Computed values

ZnSc2S4, two-dimensional crystal, constrained to the ZnIn2S4 lattice by LDA (remark: doubtful) -> workfunction 7.0 eV
NbW3S8, two-dimensional crystal, uniaxial strain of +2.4% parallel to the shortest primitive vector, no Poisson relaxation by PBEsol -> workfunction 5.8 eV
NbSe2, sheet, -1.2% uniaxial strain in its plane, at right angles to a shortest lattice vector by revPBE -> workfunction 5.4 eV
TiMoTe4, two-dimensional crystal, constrained to the WMoTe4 lattice by PBEsol -> workfunction 4.6 eV
SbTe2, sheet by r2SCAN -> workfunction 5.2 eV
CrSbS3, sheet, -2.4% biaxial strain in its plane by LDA (remark: doubtful) -> workfunction 5.3 eV
Hf2MoTiS8, sheet by PBE -> workfunction 5.7 eV
NbOS, sheet, -2.4% biaxial strain in its plane by r2SCAN (remark: doubtful) -> workfunction 6.0 eV
Pt2SeTe, two-dimensional crystal, constrained to the Pt2STe lattice by LDA (remark: doubtful) -> workfunction 4.8 eV
FeNiO4, sheet by PBE -> workfunction 7.4 eV
TiPtSe4, two-dimensional crystal by PBEsol (remark: doubtful) -> workfunction 4.9 eV
ZrSnSe4, two-dimensional crystal, constrained to the VSnSe4 lattice by rev-vdW-DF2 -> workfunction 5.9 eV
GaSc3SeTe5, sheet by PBEsol (remark: doubtful) -> workfunction 4.9 eV
CoC2N2S2, sheet by PBE -> workfunction 4.7 eV
WReSe4, sheet by PBEsol -> workfunction 4.7 eV
GeSc2Se2Te2, two-dimensional crystal by PBE (remark: doubtful) -> workfunction 5.1 eV